DFT results

KSrBi in F-43m, No. 216; DFT (PBEsol); computed minimum direct energy gap: 1.012 eV